First-principles data

Q: What does r2SCAN give for Au₃Ca₂Si (space group Pmm2, #25)?
A: The ΔEf is -0.73 eV/atom.

Q: What does AM05 give for beta-SrCN2 (space group R-3m) (+1.8% shear strain between [11-20] and [0001])?
A: The strain energy is 0.079 meV atom⁻¹ and the shear stress τ is 0.082 GPa.